Computed values

compound, symmetry, system, theory, remark, result
Rb2GeBr2I2, "I4/mmm, no. 139", +1% equibiaxial strain in (001), vdW-DF2, -, calculated Eg (direct) 1.471 eV
Pb3BeS4, "I-42m, no. 121", -, GGA-PBEsol, -, volume 28.0 A^3/atom
VTiGe2Si2, "F222, no. 22", -, r2SCAN+SOC, -, volume 14.1 A^3/atom
MgAu2Ga, Fm-3m, -, LDA, -, bulk elastic modulus 115 GPa
BeO2, Pa-3, -, GGA-PBEsol, -, bulk elastic modulus 214 GPa
C8H14O4, P1, at 2 GPa, r2SCAN+D3(BJ), doubtful, average electron effective mass 6.79 m₀
Sc5Ge3, "P63/mcm, no. 193", uniaxially strained by +2.4% along [1-100], HISS, -, calculated band gap 0.00 eV
Pb3SnSSe3, "I4mm, no. 107", -, TM, -, optical reflectivity at a wavelength of 589 nm 51.02 %; n(589 nm) 5.263; extinction coefficient k at 589 nm 1.938; n(193 nm) 1.255; extinction coefficient k at 193 nm 1.720